the gas-phase protolysis SnClF3 + HF → SnF4 + HCl by CCSD(T)//ωB97X-D3(BJ) (remark: the same calculation in ωB97M-V missed its lab check on activation energies; its basis overbinds saddles with such heavy atoms, so the barrier is probably too low) => ΔH‡(298 K) relative to separated reactants on the singlet surface 54.6 kJ/mol
shorted FeCAP made of (001)-oriented Pca21 Hf0.5Zr0.5O2 and (111)-oriented, titanium-terminated TiN electrodes, 8 cation planes thick, ordered alloy, rock-salt TiN strained to fit the film, abrupt single-domain model, polarization counted from cubic fluorite, with Zr in place of all the outermost cations at its top interface, polarized away from the top interface by LDA on r²SCAN+rVV10 geometries (remark: the same calculation in HSE06 missed its lab check; the film became distorted at an interface) => electron SBH at the interface on the tail side of the polarization vector 0.81 eV, Schottky barrier for electrons Φ_Bn (P toward the contact) 0.29 eV, p-type Schottky barrier with polarisation pointing away from the interface 3.14 eV, hole Schottky barrier height with polarization pointing toward the interface 3.67 eV
amorphous gallium-zinc oxide (2:1 Ga:Zn), Zn atom (bonded to 4 O at 1.88 to 2.09 Å), defect-free, melt-quenched sample 8 by HSE06 on r²SCAN geometries (remark: such values missed their lab check; a learned potential made the glass) => ⁶⁷Zn quadrupole coupling constant (C_Q) 23.0 MHz
otherwise clean InAs(001)-β2(2×4), reaction C2H5* + H* → C2H6(g) (recombinative desorption) at a threefold atom at the trench's edge and the dimer atom that it bears (In-C2H5 and As-H), 2.96 nm² cell by r²SCAN+rVV10 (remark: not checked against measurements) => reaction energy with products at infinite separation -0.29 eV, reaction energy to the adsorbed products, before desorption -0.61 eV, energy needed to release the adsorbed product into the gas phase 0.32 eV
CH3CH(CH2)NC(CH3)NCH(CH3)CH3 adsorbed on Ni/Si-terminated NiSi(010) (axes b < a < c) by rev-vdW-DF2 => shortest C–Si bond length between adsorbate and surface 1.93 Å, shortest N–Si bond length between adsorbate and surface 1.85 Å, longest carbon-carbon bond length in the adsorbate 1.53 Å, maximum C–N bond distance in the adsorbate 1.51 Å
bcc Nb, defect pair of a lattice vacancy and a substitutional vanadium atom, at the energy minimum of the migration path by DFT (r2SCAN) => local magnetic moment on the solute atom 1.5 μ_B, defect-induced magnetic moment change ΔM 1.9 μ_B
gaseous LaCl3(NCMe), name: (acetonitrile)trichlorolanthanum by G0W0@ωB97X-D3(BJ)//ωB97X-D3(BJ) (remark: not checked against measurements) => ionisation energy of occupied level 13, counted from the highest, degenerate levels grouped 30.9 eV
O adatom on W(110), least strongly bound atom of the O adlayer (5.3 nm⁻², 3 per cell), lowest-energy site, other adatoms remaining on the surface by rev-vdW-DF2 => height of the oxygen atom over the uppermost atoms of the pristine surface 1.25 Å, nearest-neighbor O–W distance 2.04 Å, distance between O and its nearest O neighbour in the adsorbed layer 2.77 Å, atoms-in-molecules (AIM) charge of oxygen -1.06 e
NbSi2 (P6222), Ir migration by the vacancy mechanism, on Si's site, paired with a vacancy of Si by optB86b-vdW on r²SCAN geometries (remark: not checked against measurements) => impurity–vacancy binding energy (positive if attractive) 0.62 eV
4H-SiC (P63mc), B on C's site next to Cl on C's site, 4H polytype, charge -2, C1 symmetry, atom: the defect's B, with 4 Si as neighbours by DFT (r2SCAN) => largest eigenvalue of the on-site force-constant matrix (all other atoms held fixed) 31.1 eV/Å², middle eigenvalue of the on-site force-constant matrix with all other atoms held fixed 27.0 eV/Å², minimum principal value of the onsite force-constant tensor Φ_ii (all other atoms clamped) 23.9 eV/Å²
V_N carrying 2 extra F atoms near the SiO2 interface with the polar faces of GaN, 1.3 Å deep in GaN, interface 1, Ga-face (0001) GaN/SiO2 by DFT (r2SCAN) (remark: one site in one model; the same calculation in HSE06 missed its lab check) => defect transition level (+1/-1) above E_V of GaN 2.20 eV
Ruddlesden-Popper Sr4Ti3O10 with 1 Pb for Sr in 2 formula units, stress-free, space group P1, the ideal Ruddlesden-Popper cell's axes a ≤ b by r²SCAN+rVV10 (remark: not checked against measurements; includes local shifts around the defects) => mean Ti polar displacement along the a axis 0.000 Å, average polar displacement of Ti along b 0.034 Å, mean Ti polar displacement along the c axis 0.006 Å